When CoPtNi(010) surface (space group Imm2, #44) (7.3 Å thick film) is calculated with DFT-PBE, the work function Φ is 4.87 eV. We ran DFT (r2SCAN) on ZrTa$_2$C$_3$(10$\bar{1}$0) surface (space group P$\bar{3}$m1, #164) (11.0 Å thick film) and found that its calculated energy gap is 0.00 eV. We ran DFT-PBEsol on the (11-20) surface of MgZnNF (space group P-6m2) (7.0 Å film) and found that its IP is 4.59 eV. When MgV$_2$O$_6$(110) surface (space group C2/m, #12) (12.7 Å thick film) is calculated with DFT-PBE, the electron affinity is 4.72 eV. We ran LAK on a sheet of Ge2CO2 (space group I-4m2) (4 layers) and found that its IP is 7.99 eV. We ran DFT-PBEsol on Ge(10$\bar{1}$0) surface (space group P6$_3$/mmc, #194) (10.3 Å thick film) (remark: doubtful: the cells may differ in a second way, such as a distortion that only some of them made, so their differences needn't come from the stated change) and found that its work function Φ is 4.23 eV. Measurements on Ge (diamond, Fd-3m) find a work function of 5 eV. We ran DFT-PBEsol on Ag$_3$In(10$\bar{1}$0) surface (space group P$\bar{3}$m1, #164) (7.8 Å thick film) and found that its work function Φ is 4.33 eV. When a 2D form of SnSTe (space group P3m1, #156) (1 ML) is calculated with DFT (LDA), the density of states within about 0.2 eV of the Fermi energy is 0.390 states/eV per atom. When LiBaBi(10$\bar{1}$0) surface (space group P$\bar{6}$2m, #189) (7.3 Å thick film) is calculated with DFT-PBEsol, the IP is 2.82 eV. When ordered Sc$_{0.5}$In$_{0.5}$N(010) surface (space group Pmmn, #59) (4.6 Å thick film) is calculated with DFT (LDA) (remark: doubtful: it includes the strain energy of another functional's geometry), the surface formation energy is 1.19 J/m2. We ran WC on CsKSe(110) surface (space group F$\bar{4}$3m, #216) (8.5 Å thick film) (remark: doubtful: it includes the strain energy of another functional's geometry) and found that its surface formation energy is 0.20 J/m2. We ran DFT (LDA) on YSc$_2$AlN$_4$ (space group I$\bar{4}$m2, #119) and found that its frequency of the highest optical mode at Γ in the computed cell is 637.3 cm⁻¹. When GeSi$_2$N$_4$ (space group P2$_1$/m, #11) is calculated with PET-OMAD-S (machine-learned potential), the volume per atom is 11.1 Å³/atom. We ran DFT-PBE on a nitrogen-on-oxygen substitution (site 5 of 6) in Zn$_3$Ga$_2$O$_6$ (space group R3m, #160) (5.56% N substitution) and found that its calculated largest E$_g$ near the Fermi energy is 0.878 eV and its calculated energy separation between the highest filled and lowest empty states is 0.070 eV. When the (101) surface of stishovite (SiO2) (space group P42/mnm) (9.0 Å film) is calculated with SevenNet-0 (machine-learned potential), the surface formation energy is 1.76 J/m2. Experiment gives SiO2 (amorphous) a mean surface energy of 0.26 J/m² (siloxane (Si-O-Si) surface). We ran RPBE on rock-salt NiO(001) surface (6.3 Å thick film) (remark: not the ground state) and found that its work function Φ is 3.95 eV. When NiO (NaCl type, Fm-3m) is measured, the work function is 5.55 eV.